Calculated properties

A kink in the alternating A- and B-type close-packed steps on the (0001) surface of cobalt (space group P6₃/mmc, #194) (averaged over type A and type B step edges, derived from high-index (1̄ 3 2̄ 18) without reconstruction, 6.1 Å between kinks, terraces of width 7.7 Å) was studied in LDA on rescaled PBEsol geometries (remark: the same calculation in r2SCAN+rVV10 missed its lab check), where its kink formation energy equals 231 meV, its mean distance between thermal kinks (estimated at 25 °C for independent kinks) equals 990 nm, its mean distance between thermal kinks (estimated at 200 °C for independent kinks) equals 36 nm and its mean distance between thermal kinks (estimated at 400 °C for independent kinks) equals 6.9 nm.
Within RPBE on rescaled PBEsol geometries, a kink in the A step (close-packed, with a square microfacet) on the (111) surface of Ir (space group Fm-3m) (unreconstructed, from the vicinal (659) surface with kinks 9.5 Å apart and terraces 8.9 Å wide) (remark: the same calculation in r2SCAN+rVV10 missed its lab check; not converged with the slab's thickness or the k-mesh) is found to have a kink formation energy of 229 meV, a mean distance between thermal kinks (estimated at 25 °C for independent kinks) of 1000 nm, a mean distance between thermal kinks (estimated at 200 °C for independent kinks) of 37 nm and a mean distance between thermal kinks (estimated at 400 °C for independent kinks) of 7.3 nm.
A kink on the close-packed B-type step (triangular microfacet) on the (111) surface of nickel (space group Fm3̄m, #225) (calculated on vicinal (13 15 7) with 7.1 Å wide terraces and a kink–kink distance of 8.6 Å, no reconstruction) was studied in RPBE on rescaled PBEsol geometries (remark: the same calculation in r2SCAN+rVV10 missed its lab check), where its kink formation energy equals 190 meV, its mean distance between thermal kinks (estimated at 25 °C for independent kinks) equals 200 nm, its mean distance between thermal kinks (estimated at 200 °C for independent kinks) equals 13 nm and its mean distance between thermal kinks (estimated at 400 °C for independent kinks) equals 3.5 nm.